Crystal & Case & Method & Remark & Energy of the proposed path's top above the adsorbed reactant [eV] \\
\hline
the reaction SiH3CH3* → SiH2CH3* + H* on Si-terminated NbSi2(10-12) precovered with 9.1 Cl per nm² & 1.53 nm² cell & RPBE//rev-vdW-DF2 & the surface itself rearranges; an adsorbed state may be short-lived; the layer has a lower arrangement that the search missed; the layer rearranges into a higher form than its reference, and a lower one may exist; the search may have missed a lower arrangement of the layer; may include a further rebuilding of the surface; the barrier may be far too high, as the top wasn't joined to the reactant; getting through the layer probably has a higher barrier; no saddle, as the path falls straight to the products; the reactant is unbound in this method, so this means little & 0.90 \\
Ir(CH$_2$CHCH$_2$)(CO)$_3$(a) → Ir(CO)$_3$(a) + CH$_2$CHCH$_2$(a) on Ir(111) precovered with 5.6 × 10¹⁴ NH/cm² & simulation cell of 1.61 nm² in the surface plane & RPBE//rev-vdW-DF2 & a bond is so stretched that an adsorbate may be little more than its pieces; a ligand is bound by another atom than usual; the layer rearranges into a higher form than its reference, and a lower one may exist; an adsorbed state may be short-lived; the layer has a lower arrangement that the search missed; the barrier may be far too high, as the path may not begin at the reactant's lowest pose; the search may have missed a lower arrangement of the layer; the barrier may be far too high, as the top wasn't joined to the reactant; no saddle, as the path falls straight to the products & 1.11 \\
the reaction SiHI2* → SiHI* + I* on Si-terminated TiSi(210) (axes b < c < a) & - & optB88-vdW//rev-vdW-DF2 & the same calculation in rev-vdW-DF2 missed its lab check; a bond is so stretched that an adsorbate may be little more than its pieces; no saddle, as the path falls straight to the products & 0.06 \\
the reaction AlH(CH3)2* → AlH(CH3)* + CH3* on Al/Sc-terminated Al3Sc(111) precovered with 8.6 Br per nm² & 1.16 nm² cell & RPBE//rev-vdW-DF2 & no saddle, and the path may rise further; the reactant is unbound in this method, so this means little & 1.51 \\
AlH(CH$_3$)$_2$Cl(ads) → Al(CH$_3$)$_2$Cl(ads) + H(ads) on Al/Cu-terminated θ-CuAl$_2$(101) & - & rev-vdW-DF2 & this method missed its lab check; a bond is so stretched that an adsorbate may be little more than its pieces; no saddle was found on the path & 0.27 \\